Computed values

## N on O's site near the interface of amorphous SiO2 on amorphous InGaZnO4, 6.5 Å into the amorphous InGaZnO4 from interface 1, at a site bonded to 1 Ga + 1 In + 1 Zn
TASK results
remark: one site in one model; includes a wider rearrangement of the stack; its depth differs with its charge; the same calculation in HSE06 missed its lab check
effective correlation energy U_eff at charge state +1: -0.67 eV
effective correlation energy U_eff at charge state 0: 0.01 eV

## N replacing O near the interface of an amorphous HfO2 layer on amorphous InGa3Zn2O8, 2.3 Å into the amorphous InGa3Zn2O8 from interface 1, at a site bonded to 2 Ga + 1 In
TASK results
remark: one site in one model; includes a wider rearrangement of the stack; not converged with the cell's size; the same calculation in HSE06 missed its lab check
effective correlation energy U_eff at charge state +2: -0.17 eV
effective correlation energy U_eff at charge state +1: -0.10 eV
effective correlation energy U_eff at charge state 0: 0.16 eV

## regular Si atom (as a self-trapping site) near the interface of SiO2 on Si3N4, 2.4 Å into the amorphous Si3N4 from interface 1, at a site bonded to 4 N
DFT-HSE06 results
remark: one site in one model; this method missed its lab check
effective correlation energy U_eff at charge state -1: 0.82 eV

## interstitial O near the SiO2/Si0.75Ge0.25(001) interface, with Si0.75Ge0.25 strained to match Si, 1.9 Å into the amorphous SiO2 from interface 1, bonded to 1 Ge + 2 Si at charge +1, bonded to 2 Si at charge -2
DFT-HSE06 results
remark: one site in one model; its depth differs with its charge; this method missed its lab check
effective correlation energy U_eff at charge state 0: 3.76 eV

## interstitial H near the interface of Al2O3 on Ge(001), 2.2 Å into the Ge from interface 2, the lower (001) face of Ge against Al2O3, bonded to 1 O at charge +1, bonded to 1 Ge at charge -1
TASK results
remark: one site in one model; its depth differs with its charge; the same calculation in HSE06 missed its lab check
effective correlation energy U_eff at charge state 0: -1.10 eV

## Si monovacancy near the interface between Al2O3 and Si(001), 1.8 Å into the Si from interface 2, the lower (001) face of Si against Al2O3, at a site bonded to 4 Si
HISS results
remark: one site in one model; a nearby site is lower; a lower state of another sort isn't counted; the defect moves or rebonds away from this site; includes a wider rearrangement of the stack; the carrier is trapped on other atoms nearby; the same calculation in HSE06 missed its lab check
effective correlation energy U_eff at charge state 0: 1.92 eV
effective correlation energy U_eff at charge state -1: 0.19 eV

## O_i point defect near the interface of a-HfO2 on a-InGaZn4O7, 1.0 Å into the amorphous InGaZn4O7 from interface 2, bonded to 2 O at charge +2, bonded to 2 Hf + 1 Zn at charge -2
TASK results
remark: one site in one model; the defect moves or rebonds away from this site; the same calculation in HSE06 missed its lab check
effective correlation energy U_eff at charge state +1: -0.27 eV

## H_i point defect near the interface of a-HfO2 on a-Al2O3, 2.7 Å into the amorphous HfO2 from interface 1, bonded to 1 O at charge +1, bonded to 2 Hf at charge -1
TASK results
remark: one site in one model; includes a wider rearrangement of the stack; the H stays a proton, with its electrons on the stack's own atoms; its depth differs with its charge; the same calculation in HSE06 missed its lab check
effective correlation energy U_eff at charge state 0: -3.38 eV